Computed values

crystal, space group, case, method, remark, result
Ga2O3 (amorphous), -, "11 O atoms (those within 4 Å of the defect) at an O vacancy (charge +2; the missing O was bonded to 3 Ga; nearest metals Ga at 1.8 Å, Ga at 2.1 Å, Ga at 2.4 Å, Ga at 2.8 Å and Ga at 3.3 Å)", r²SCAN, "not checked against measurements; a learned potential made the glass; the structure isn't a minimum in HSE06; includes a lasting rearrangement of the glass; without the cell's charged background, about 0.2 eV higher per unit of positive charge", average defect-induced change in the initial-state O 1s binding energy of the same atoms 0.28 eV
diamond cubic Si, Fd-3m, "Ga on Si's site next to S on Si's site, net spin 0 μB at charge +1 and 1 μB at charge 0", HISS, such values missed their lab check, "vertical optical emission energy, conduction band to defect, charge +1 before capture 0.12 eV; vertical photoionization energy for electron emission from charge state 0 0.21 eV; vertical emission energy for radiative hole capture at charge state 0 1.21 eV; Franck-Condon photoionization energy for hole release from charge +1 1.29 eV"
amorphous SnO2, -, "one triplet O2 molecule, at one cell's bottleneck, in a ring of 5 Sn and 5 O atoms, centred 1.64 Å from the nearest atom of the undisturbed glass, closest contact O to O 2.04 Å, at the transition state", r2SCAN+rVV10, "a learned potential made the glass; the search can miss sites where the gas takes an electron or reacts; the gas is partly an ion, which semilocal DFT favours; some of the gas's spin passes to the glass; a lower path may be missing", "rigid-host harmonic ω_max of the guest 1100 1/cm; guest harm. vib. freq. (2nd highest, glass fixed) 500 1/cm; harmonic vibrational frequency of the guest's 3rd highest mode with the glass atoms frozen 410 1/cm; 4th highest harmonic frequency of the guest (host atoms fixed) 320 1/cm; 5th highest harmonic frequency of the guest (host atoms fixed) 270 1/cm"
AlAs, F-43m, "in compression along [110], other stresses relaxed", r²SCAN, past the first instability in r2SCAN, effective elastic modulus of the slowest sound wave at a compressive strain of 14% -3.4 GPa; effective elastic modulus of the slowest sound wave at a compressive strain of 16% -8.8 GPa; effective elastic modulus of the slowest sound wave at a compressive strain of 18% -11.1 GPa
pristine GaN(10-10), -, "ordered monolayer of the phosphonic acid C7H9O3P (R-PO(OH)2 → RPO3H* + H*, R = benzyl, H* on a surface anion), surface density 2.43 molecules per nm², 2 in each cell", rev-vdW-DF2, "this kind of calculation missed its lab check; such changes were mostly too negative; protons moved, so the layer isn't quite the equation's product", "ΔΦ (vacuum level shift, no band bending) 0.31 eV"
InP (indium phosphide), -, "Ga-for-P substitution (GaP), charge -1, spin 1/2, about C1 symmetry, nucleus: In with 1 Ga at 2.53 Å and 3 P at 2.57 to 2.61 Å, 2.53 Å from the atom with the most spin", PBEsol on HSE06 geometries, the isotropic part lacks core polarization, Fermi contact hyperfine parameter a of ¹¹⁵In 60.9 MHz; anisotropic ¹¹⁵In hyperfine interaction constant b (A∥ = a + 2b) 11.4 MHz
bare Ir(111), -, "band of the antisymmetric Ir-O stretch of O bonded to three Ir (2 modes per cell) at the reacting site after the step MoO2Cl2 → MoOCl2* + O*, 1.0 nm² cell", r2SCAN+rVV10, such values missed their lab check in r2SCAN+rVV10; the product may have lower forms, lowest harmonic frequency in the band 370 1/cm; highest harmonic frequency in the band 376 1/cm
InAlP2 (P-4m2) with a substitutional Zn concentration of 6.8×10²⁰/cm³ (6.25% of Al lattice sites), -, "ordered alloy supercell, periodic charge-neutral doping, pristine r2SCAN lattice constants, SOC not included", LAK on r2SCAN geometries, not checked against measurements, calculated bandgap of the undoped material 2.325 eV
α-Al2O3, "R-3c, #167", "Na-for-Al substitution (NaAl), charge 0, spin 1, about C1 symmetry, nucleus: Na with 6 O at 2.04 to 2.24 Å, part of the defect, 2.1 Å from the atom with the most spin", DD-PBE0 on HSE06 geometries, the isotropic part lacks core polarization, isotropic hyperfine constant A_iso of ²³Na 10.2 MHz; b(²³Na) [A∥ = a + 2b] -3.57 MHz
β-Si3N4(0001) surface terminated with 6.0 NH2 and 6.0 NH per nm², -, "band of the antisymmetric N-H stretch of weakly hydrogen-bonded NH2 bonded to Hf and Si (one mode per cell) at the reacting site before the step N-HfCl3* + N2H4 → N-HfCl2(NHNH2)* + HCl (earlier: HfCl4 binds at N-H and loses Cl as HCl), 1.5 nm² supercell", r2SCAN+rVV10, not checked against measurements, IR intensity per cell with the field normal to the surface 10 km/mol
silicon-rich amorphous SiN:H containing 13 at.% hydrogen (modeled as Si52N56H16), -, "reaction Si-H + H2 → Si-H + H2 of one molecule with one Si-H bond, for one typical 1.49 Å Si–H bond, with the attacked Si bonded to 1 H, 1 N and 2 Si, and the leaving H to 1 Si", transition-state theory on r2SCAN+rVV10, not checked against measurements; the glass is a bond-switching model; other bonds change too; may be several orders of magnitude too high; no tunnelling or back reaction, "log₁₀ of the elementary-step rate constant in s⁻¹ once the molecule has reached the bond, at 25 °C -22.0; log10(r/s⁻¹) for the per-bond rate r at 25 °C and an equilibrium gas pressure of 1 bar -36.7"
Mo, Im-3m, "randomly placed W atoms on Mo sites, 12.0 per 100 lattice sites", LDA on PBEsol geometries, -, N(EF) 0.55 states/(eV atom)
Ta(110) (clean surface), -, "surface Ta atom (bonded to H and 10 Ta; level with the adsorbate-free surface's top heavy atom; one of 2 alike) beside the adsorbed product of the step NH3 → NH2* + H* (NH3 dissociates at a bond to H), surface concentration Γ = 0.81 nm⁻²", r2SCAN+rVV10, the product may have lower forms, Ta–H bond length 2.01 angstrom; shortest Ta–Ta bond length 2.76 angstrom; max. Ta-Ta bond distance 3.32 angstrom
amorphous phase of In-Ga-Zn-O with 3:1:2 cation stoichiometry, -, "O atom (bonded to 1 In, 2 Ga and 1 Zn; 3.70 Å from the defect) at interstitial H (charge -1; as a hydroxyl; nearest metals Ga at 2.4 Å, Ga at 2.5 Å, In at 2.6 Å, In at 2.7 Å and Zn at 3.2 Å)", r²SCAN, "not checked against measurements; a learned potential made the glass; it may ionize in a larger cell; metals trap two of the electrons, and in HSE06 such forms are almost never as stable as charge +1; without the cell's charged background, about 0.2 eV higher per unit of positive charge; with the core hole its sign may differ", initial-state O 1s core-level shift (CLS) from the mean O binding energy in the defect-free film 0.02 eV; initial-state O 1s core-level binding energy shift relative to the same atom in the defect-free structure -0.01 eV
Ni(cyclo[C(CHCH3)CHCHCHCH]) on Ni2Al3(10-11) (Al termination), -, -, rev-vdW-DF2, -, Bader net charge Q_ads -2.48 e; work function change upon adsorption at one adsorbate per 1.21 nm² -0.23 eV; ω_max of the adsorbate (harmonic) 3151 1/cm
breaking of the Hf-O bond by HCl(aq) in hafnium silicate modeled as the cluster HfF3-OSi(OH)3, -, "via initial addition of the incoming ligand to the metal, 1 M etchant as a preformed complex, 3 added explicit waters", LC-ωPBE-D3(BJ)/SMD//B3LYP-D4, "this method missed its lab check; the metal has fewer neighbors than in many solids, so may react far more easily than its film; the metal may hold too few waters; ωB97M-V's barriers on metals are below measured ones; forms with a further bridge, which can be much lower, were left out", Δ‡G at 25 °C (greatest increase from the reactants or any preceding local minimum) 41.8 kJ mol⁻¹; per-bond log10 TST rate (rate in s⁻¹) for 1 M preassociated etchant at T = 25 °C 5.5
amorphous InGaO_x (In/Ga = 1/5), -, "O atom (bonded to 2 In and 1 Ga; 3.80 Å from the defect) at an O vacancy with one H 4.1 Å away (charge +1; as H on metal; the missing O was bonded to 3 Ga; the metals nearest to the vacant site are Ga at 2.2 Å, Ga at 2.6 Å, Ga at 2.9 Å, Ga at 3.1 Å and Ga at 3.1 Å)", HSE06 on r2SCAN geometries, such values missed their lab check; a learned potential made the glass, ¹⁷O quadrupole coupling C_Q (eQV_zz/h) 4.75 MHz
single Pt adatom on graphene under 3% of biaxial tension, -, -, transition-state theory on rev-vdW-DF2 with r2SCAN+rVV10's prefactor, "the same calculation in r2SCAN+rVV10 missed its lab check on barriers; only a scale, as the barrier is under 3 kT", k_hop per path along the easiest direction (T = 400 °C) 1.3e+11 s⁻¹
"Y,Cl-codoped polar orthorhombic Hf0.5Zr0.5O2 (Pca2₁) with Y on 6.25% of cation sites and Cl on 3.12% of anion sites", -, "σ = 0, Hf15Zr15Y2O62Cl2 SQS (one configuration), monodomain, direction 1 = longest axis, direction 3 = +P defined from the fluorite structure", HSE, not checked against measurements, 33 component of the piezoelectric stress tensor e -1.57 C/m²; 31 component of the piezoelectric stress tensor e -2.13 C/m²; 32 component of the piezoelectric stress tensor e -1.77 C/m²; 15 component of the piezoelectric stress tensor e -0.35 C/m²; 24 component of the piezoelectric stress tensor e 0.47 C/m²
reaction Cu(CH3C(O)CHC(CH2)O)(P(CH3)3)* → Cu(P(CH3)3)* + CH3C(O)CHC(CH2)O* on Al/Cu-terminated θ-CuAl2(101), -, -, optB88-vdW//rev-vdW-DF2, the same calculation in rev-vdW-DF2 missed its lab check; the saddle has no imaginary mode on a rigid slab; DFT didn't follow the whole path; an earlier saddle may be higher, activation barrier relative to the adsorbed reactant 0.39 eV
amorphous In-Ga oxide (In:Ga = 1:2), -, "Ga atom (bonded to 5 O; 2.36 Å from the defect) at an O vacancy holding two H (charge +2; as one H on metal and a hydroxyl; the missing O was bonded to 1 In and 2 Ga; nearest metals Ga at 1.9 Å, In at 2.2 Å, Ga at 2.5 Å, Ga at 2.8 Å and Ga at 3.6 Å)", LAK on r2SCAN geometries, such values missed their lab check; a learned potential made the glass, ⁷¹Ga C_Q 11.4 MHz
"AlEt3 adsorbed on hydroxylated bixbyite Y2O3(111), with 3.1 bridging OH per nm²", -, "intact molecule, surface coverage 0.52 nm^-2", r2SCAN+rVV10, -, shortest C-Y bond length between adsorbate and surface 2.88 angstrom; shortest Al-O bond length between adsorbate and surface 1.80 angstrom; largest Δd(Al-C) on adsorption 0.107 angstrom
baddeleyite-type HfO2, -, "La-for-Hf substitution complexed with a Zr-for-Hf substitution (LaHf–ZrHf), charge +1, spin 1, about C1 symmetry, nucleus: Hf with 7 O at 2.02 to 2.45 Å, 5.06 Å from the atom with the most spin", PBEsol on HSE06 geometries, the isotropic part lacks core polarization, Hf-177 isotropic HFCC -7.46 MHz; axial part (A∥ − A_iso)/2 of the ¹⁷⁷Hf hyperfine tensor -0.36 MHz
bare Cu(110), -, "band of the antisymmetric C-H stretch of CH3 bonded to N (4 modes per cell) at the reacting site after the step SiMe3(NMe2) → SiMe3* + NMe2*, 1.1 nm² cell", GGA-PBEsol, the product may have lower forms, mean bond distance of the stretching bonds 1.110 angstrom
CaF2, Fm-3m, "interstitial Au, in the growth that favours it most, with chemical potentials relative to the elements of 0 eV for Au", r2SCAN with HSE06 band edges, a lower state may be missing; the guest may have taken a host atom's site; not checked against measurements, ΔEf(q = +2) with the Fermi energy at the VBM -1.69 eV; ΔEf(q = -1) with the Fermi energy at the VBM 11.98 eV
Ti-substituted Hf0.75Zr0.25O2 with the tetragonal P42/nmc structure and an Ti cation fraction of 3.12%, -, "no applied stress, one SQS realization with cell contents Hf23Zr8TiO64", r2SCAN+rVV10, not checked against measurements, calculated VBM–CBM gap (counting any defect levels) 3.9 eV
amorphous phase of In-Ga-Zn-O with 1:1:4 cation stoichiometry, -, "O atom (bonded to 2 In and 2 Zn; 3.58 Å from the defect) at an O vacancy (charge +2; the missing O was bonded to 2 In and 2 Zn; nearest metals Zn at 2.2 Å, Zn at 2.2 Å, Ga at 2.7 Å, In at 2.8 Å and In at 2.9 Å)", r²SCAN, such values missed their lab check; a learned potential made the glass, ¹⁷O quadrupole coupling C_Q (eQV_zz/h) 1.78 MHz; η (EFG) 0.32
C substituting for Si close to the interface of SiO2 with the polar 4H-SiC surfaces, -, "amorphous SiO2 on 4H-SiC(0001) (Si face), interface no. 1, 2.1 Å from the interface into the SiO2, site with 4 O nearest neighbours", r²SCAN, one site in one model; shallow levels aren't counted; includes a wider rearrangement of the stack, q (stable for all EF in the 4H-SiC gap) 0.00 e
gas-phase ligand exchange NbH3Cp2 + Zn(C2H5)2 → NbH2(C2H5)Cp2 + ZnH(C2H5), -, -, transition-state theory with Eckart tunneling on ωB97M-V//ωB97X-D3(BJ), not checked against measurements, log10 of the fraction of collisions leading to reaction at 100 °C (high-pressure limit) -25.2; log10 of the fraction of collisions leading to reaction at 200 °C (high-pressure limit) -21.2; log10 of the fraction of collisions leading to reaction at 300 °C (high-pressure limit) -18.5; log10 of the fraction of collisions leading to reaction at 400 °C (high-pressure limit) -16.6
hexagonal La2O3(0001) with no adsorbed species, -, "ligand transfer O* + SOCl2 → O-SOCl* + Cl*, which hands Cl to a top La atom (originally bonded to 6 O), surface unit cell of 1.20 nm²", r2SCAN+rVV10, not checked against measurements; a lower path may exist, "activation energy from the adsorbed state 0.03 eV; energy of the transition state relative to the isolated reactants -0.96 eV; reverse activation energy 1.50 eV; maximum energy climb along the reaction path, from any state to a later one 0.03 eV"
amorphous In-Zn oxide (In:Zn = 1:1), -, "O atom (bonded to 2 In and 2 Zn; 2.61 Å from the defect) at an O vacancy with one H 3.4 Å away (charge -1; as H on metal; the missing O was bonded to 3 In and 1 Zn; the metals nearest to the vacant site are Zn at 1.6 Å, In at 1.9 Å, In at 1.9 Å, In at 2.8 Å and In at 3.4 Å)", r²SCAN, "such values missed their lab check; a learned potential made the glass; it may ionize in a larger cell; metals trap two of the electrons, and in HSE06 such forms are almost never as stable as charge +1; the sign means little, as η is near 1", ¹⁷O quadrupole coupling C_Q (eQV_zz/h) -2.95 MHz; η (EFG) 0.97
Pt(111)/m-HfO2(010)/Pt(111) MIM stack, -, "Hf atom (bonded to 4 O at 1.97 to 2.08 Å, 1 Pt at 2.67 Å and 1 N at 2.74 Å; bonded to the added N; 2.5 Å into the monoclinic HfO2(010) from the electrode's outer plane) at interstitial N (1.2 Å outside the electrode's outer plane) in a stack", PBEsol ΔSCF on r2SCAN geometries, atoms' shifts narrowly missed their lab check; one small model of the interface; the frozen core made Hf's shifts 21% too large in test molecules, XPS binding-energy shift of Hf 4f from the same atom's defect-free value 0.27 eV; initial-state Hf 4f binding energy shift relative to the same atom in the defect-free structure 0.25 eV; final-state component of the Hf 4f CLS vs. the same atom in the defect-free cell 0.02 eV